First-principles data

Q: What does HSEsol give for Cu_{Rh} in RhPd7 (Fm-3m, #225) (1 out of 4)?
A: The density of electronic states g(E) within roughly 0.4 eV on either side of the Fermi level is 0.587 states/eV per atom, the spin polarisation in the vicinity of the Fermi level is -75.88 % and the largest local magnetic moment (spin contribution) is 1.615 Bohr magnetons.

Q: What does r²SCAN+SOC give for Pb_{Sb} in Ti4C2SbP (P-6m2, #187) (1 out of 4)?
A: The density of electronic states g(E) within roughly 0.4 eV on either side of the Fermi level is 0.449 states/eV per atom.